Calculated properties

tmeda adsorbed on Ni(111) (tmeda: tetramethylethylenediamine) was studied in rev-vdW-DF2, where its shortest bond from adsorbate N to surface Ni equals 2.17 Å, its longest C-N bond length within the adsorbate equals 1.50 Å and its C-C bond length within the adsorbate equals 1.53 Å.